DFT results

DFT (r2SCAN) gives Na6Mn5Te8 [C2] a D_calc of 4.10 g/cm3, an energy relative to the most stable decomposition products of 22 meV per atom and a cohesive energy of 3.01 eV/atom.

hybrid DFT (HSE06) predicts that β-ZrNCl has a net magnetic moment μ of 0.00 μB per atom.